DFT results

amorphous phase of In-Ga-Zn-O with 2:1:2 cation stoichiometry, Zn atom (bonded to 5 O at 1.96 to 2.22 Å), defect-free, quenched sample 2
functional: r2SCAN with semicore states
remark: such values missed their lab check; a learned potential made the glass
⁶⁷Zn quadrupole coupling C_Q (eQV_zz/h): 15.0 MHz

Σ33 (225)[1-10] symmetric tilt grain boundary in CsCl-type IrAl
functional: PBEsol + Landauer transport
remark: the same calculation in r2SCAN missed its lab check on pure metals' clean boundaries; may not be converged
specific resistance (resistance × area): 8.66 fΩ m²
R̄: 74.0 %
Landauer–Büttiker conductance per unit area: 0.08547 ×10¹⁵ S/m²